HSE06 run on trigonal CsKNa₂Te₂ (cesium potassium sodium telluride) in P3̄m1, (112̄0)-oriented surface, d_slab = 10.7 Å finished: E_surf = 0.27 J/m2
LDA run on monoclinic Y₃Ag₂Al₇ intermetallic in C2/m, point defect Zn_Al (6-fold site), 1 out of 21 (remark: doubtful: it includes the strain energy of another functional's geometry) finished: substitution energy E_sub = 0.23 eV
MACE-MPA-0 (machine-learned potential) run on monoclinic MgRh₂PdB (magnesium rhodium palladium boride) in P2/m, point defect Cu_Pd, 1 out of 6 finished: substitution energy E_sub = 0.61 eV
r2SCAN+D3(BJ)-ATM run on tetragonal ScCu₄P₂ (scandium copper phosphide) in P4₂/mnm, point defect v_P⁰, simulation box of 28 atoms finished: density of electronic states g(E) within roughly 0.4 eV on either side of the Fermi level = 0.300 states/eV per atom
PBEsol+DMFT run on monoclinic Co₂V₂O₇ (cobalt vanadium oxide) in C2/m, (010)-oriented surface, d_slab = 4.2 Å finished: largest long-lived d-shell local moment in the paramagnetic state = 2.847 μB, largest equal-time local magnetic moment of any d shell = 2.878 μB
r²SCAN run on Cr12Ir3Rh in Fm-3 finished: density of electronic states g(E) within roughly 0.4 eV on either side of the Fermi level = 1.333 states/eV per atom, ΔH_mix relative to Cr₃Ir (Pm3̄n) and Cr₃Rh (Pm3̄n) = -0.759 meV atom⁻¹
LDA+U run on triclinic SrCuO₄ (strontium copper oxide) in P1̄, (001)-oriented surface, d_slab = 6.1 Å finished: WF = 4.94 eV
vdW-DF2 run on CeAgSi2 in Cmcm finished: magnetic moment = 0.13 Bohr magnetons per atom
r2SCAN+rVV10 run on CoPtCuAl5 in P4mm finished: density of electronic states g(E) within roughly 0.2 eV on either side of the Fermi level = 0.323 states/eV per atom, spin polarization near E_F = 10.81 %, largest atomic spin magnetic moment = 0.866 μB
PBEsol run on La3ScZn4 in P4/mmm finished: c33 = 77.18 GPa, c44 = 34.85 GPa, Poisson's ratio from the Hill-averaged bulk and shear moduli = 0.324, aggregate compressional wave velocity V_P = 3.670 km s⁻¹, polycrystalline transverse sound velocity = 1.874 km s⁻¹, Debye temperature from elastic constants = 219.6 K
r²SCAN run on Al2SnTe in I-42d finished: shear modulus (VRH average) = 26.44 GPa, polycrystalline Young's modulus (Hill) = 66.77 GPa, c11 = 70.52 GPa, c12 = 36.23 GPa, c13 = 33.85 GPa, c33 = 72.78 GPa
PBEsol run on monoclinic SrCaAg intermetallic in C2/m, (110)-oriented surface, d_slab = 4.0 Å finished: WF = 2.62 eV